First-principles data

Crystal & Space group & Theory & Result \\
\hline
YLu2Fe3O9 & Cmc21 & PBE+U & unit-cell edge length a 10.46 Å; b-axis length 6.039 Å; lattice parameter c 11.78 Å \\
AgCo5Sn2 & No. 6 & LDA & DOS near EF (about ±0.2 eV) 1.301 states/eV per atom; spin polarization near the Fermi level -55.37 %; maximum site-projected spin moment 0.969 μ_B \\